Calculated properties

According to DFT-HSE06, disodium sulfide (Na2S) in #11 has a computed minimum direct band gap of 3.09 eV.
According to DFT-r2SCAN, Rb7Pd4O8 in #12 has a heat of formation of -1.06 eV/atom.